DFT results

formula & system & functional & remark & result \\
\hline
low-cristobalite SiO$_{2}$(101) with 4.9 single silanol groups per square nanometre & reaction O-SiMe3* + Si2Cl6 → O-Si(SiCl3)Cl2* + SiMe3Cl (inhibitor's displacement; following O-H* + SiMe3(NMe2) → O-SiMe3* + HNMe2; the grafted Si is bonded to one O of the surface; SiCl3 = trichlorosilyl), slab model with a 1.63 nm² lateral cell & ωB97M-V//r2SCAN+rVV10 & not checked against measurements & forward reaction barrier from the adsorbed state 2.83 eV; ΔE‡ measured from the infinitely separated reactants 2.13 eV; reverse activation barrier measured from the adsorbed final state 3.00 eV; ΔE‡_overall, largest rise from any state to a subsequent one, desorption step included 2.83 eV \\
β-phase Si$_{3}$N$_{4}$(0001) with surface group densities of 6.0 nm⁻² (NH$_{2}$) and 6.0 nm⁻² (NH) & reaction N-H* + SiH(NMe2)3 → N-SiH(NMe2)2* + HNMe2 (first ligand exchange), slab model with a 1.50 nm² lateral cell & RPBE//r2SCAN+rVV10 & r2SCAN+rVV10 missed its lab check on barriers & forward reaction barrier from the adsorbed state 2.13 eV; ΔE‡ measured from the infinitely separated reactants 2.44 eV; reverse activation barrier measured from the adsorbed final state 2.08 eV; ΔE‡_overall, largest rise from any state to a subsequent one, desorption step included 2.44 eV \\
Si(100)-(2×1), with one H on each dimer atom & etch step (*Si)2(*SiH)SiH + Br2(g) → (*Si)2SiHBr + *SiHBr (Br2 breaking the Si-Si dimer bond), 1.18 nm² cell & RPBE//r2SCAN+rVV10 & r2SCAN+rVV10 missed its lab check on barriers; a lower path may exist & intrinsic barrier from the adsorbed state 0.42 eV; relative energy of the transition state, with the separated reactants as zero 0.50 eV; backward reaction barrier 2.24 eV; max_(i<j) (E$_{j}$ − E$_{i}$) along the reaction path 0.50 eV \\
Si$_{0.5}$Ge$_{0.5}$(100) fully covered by OH–Si–Ge–H dimers, with the adsorbates on alternating sides of the row & etch step (*Ge)2(*GeH)Si(OH) + HBr(g) → (*Ge)2(*GeH)SiBr + H2O(g) (HBr replacing OH), Si site with initial bond lengths Si-O 1.66 Å and Si-Ge 2.39, 2.39, 2.46 Å, breaking the 1.66 Å bond, 1.22 nm² cell & RPBE//r2SCAN+rVV10 & r2SCAN+rVV10 missed its lab check on barriers; one random arrangement of the alloy & ΔE‡ relative to the adsorbed reactants 0.78 eV; transition-state energy minus the sum of the isolated reactant energies 0.69 eV; E(TS) − E(adsorbed products) 0.91 eV \\